BaGaAlSe4 (I222); HSEsol; theoretical least direct gap: 3.53 eV; theoretical band gap with spin-orbit coupling: 3.21 eV; density: 4.66 g/cm³; energy above competing phases: 11 meV/atom
Y10Ga2TeS7 (Pm); DFT-PBEsol; formation energy: -1.76 eV per atom
CdBe4Te5 (No. 5); DD-RSH-CAM with spin-orbit coupling; theoretical band gap: 2.63 eV
SrMn3InAl7Te16 (P1); DFT-r2SCAN; formation energy: -0.63 eV per atom
Ba2ZrWO6 (No. 225), neutral oxygen-site vacancy (V_{O}), O-rich; DFT-r2SCAN; formation energy: 6.39 eV
Li4MgSi2 (No. 166), (10-17) surface; r²SCAN+rVV10; surface energy: 0.51 J/m²
Co5Pt4 (No. 123); DFT-r2SCAN; density: 15.15 g/cm³; energy above competing phases: 15 meV/atom; cohesive energy: 5.27 eV/atom; states at Fermi level: 0.74 per eV per atom
MnCoP (Pnma); DFT-r2SCAN; largest atomic moment: 3.14 μB; size of the spin polarisation at Fermi level: 48 %; lead of parallel spins over the best other order: 50 meV per magnetic atom